First-principles data

According to PET-MAD-S 1.6 (machine-learned potential), a neutral Ag-site vacancy (5-fold site) in Ca₂MgAg₃Al₄ (P4̄m2, no. 115) (vs. pure elements, 30 atoms/cell) has an E_f of 1.34 eV.